| Formula | Space group | Functional | Remark | Formation energy [eV per atom] | experiment |
|---|---|---|---|---|---|
| In4GaN3As2 | R3m | PET-MAD-S 1.6 (machine-learned potential) | - | 0.0 | - |
| CdSnCu2Se4 | C2 | revPBE | doubtful: it includes the strain energy of another functional's geometry | -0.1 | - |
| Cu2ZrPd | P4/mmm | PBE | doubtful: it includes the strain energy of another functional's geometry | -0.1 | - |
| BiSbS2 | P3m1 | PBE+D3(BJ) | - | -0.3 | - |
| MnGaS2I | P2/m | PBEsol | - | -0.3 | - |
| Mg2SnPI3 | P4/mmm | LDA | - | -0.7 | - |
| InGa2P2As | P3m1 | PBEsol | - | -0.3 | - |
| cubic Laves phase CaIr2 | - | PBE | doubtful: it includes the strain energy of another functional's geometry | -0.4 | - |
| Mg2Zn5STe6 | R3m | PBE+D3 | doubtful: it includes the strain energy of another functional's geometry | -0.6 | - |
| AlYO3 | P3m1 | SevenNet-l3i5 (machine-learned potential) | - | -3.0 | AlYO3 (perovskite, Pnma): formation enthalpy -1813.4 kJ/mol (298 K) |
| Ta3Nb3Ge2 | R32 | PBEsol | - | -0.3 | - |
| TaNbC2 | R-3m | PBEsol | - | -0.7 | - |